Simulation summary

* LaYPt4Si4 (#65), neutral missing Pt atom (site 1 of 2), supercell size: 30 atoms, reference: pure elements: GGA-PBEsol defect formation energy 3.26 eV